Computed values

We ran LAK on r2SCAN geometries on an In atom (with a share of the trapped electrons; neighbours O at 2.16, 2.20, 2.25 and 2.30 Å; nearest metal Zn at 2.64 Å; 5.22 Å from the defect) at interstitial H (charge -1; as a hydroxyl; nearest metals Ga at 2.5 Å, Ga at 2.6 Å, Zn at 2.6 Å, Ga at 2.8 Å and Zn at 2.9 Å) in InGaZnO4 (amorphous, quench rate = 270 K/ps) (remark: such values missed their lab check, which had only other elements; a learned potential made the glass; it may ionize in a larger cell; metals trap two of the electrons, and in HSE06 such forms are almost never as stable as charge +1) and found that its ¹¹⁵In nuclear quadrupole coupling constant (C_Q) is 175 MHz and its asymmetry parameter η of the electric field gradient tensor is 0.63.